formula, symmetry, system, theory, remark, result
monoclinic AlTeS, #14, keeping the InTeS lattice, LDA, -, density of states within about 0.4 eV of the Fermi level 0.218 states/eV per atom
Hf4CO2N, P4/mmm, -, PBEsol, -, density of states within about 0.4 eV of the Fermi level 0.346 states/eV per atom
hexagonal Sc₅Ge₃, #193, uniaxial strain ∥ [11̄00]: +0.8%, HISS, -, "density of states within about 0.4 eV of the Fermi level 0.398 states/eV per atom; energy relative to the unstrained cell 0.833 meV/atom; uniaxial stress, positive in tension 1.663 GPa"
TaNb2MoC4, P1, Cm order, PBEsol, "doubtful: the cells may differ in a second way, such as a distortion that only some of them made, so their differences needn't come from the stated change", density of states within about 0.4 eV of the Fermi level 0.334 states/eV per atom; energy relative to the C2/m order -1.065 meV/atom
orthorhombic LaCe₂Fe₃Ge₉, #42, -, PBEsol, -, density of states within about 0.4 eV of the Fermi level 1.358 states/eV per atom
trigonal HfMo₃Se₂Te₆, #156, -, HSE06, -, density of states within about 0.4 eV of the Fermi level 0.130 states/eV per atom
orthorhombic RhSn₂, #62, +5.4% shear deformation between [001] and [100], LDA, -, density of states within about 0.4 eV of the Fermi level 0.486 states/eV per atom
tetragonal Ni₂HgGa, #131, keeping the Ir₂HgGa lattice, r²SCAN, -, density of states within about 0.4 eV of the Fermi level 0.653 states/eV per atom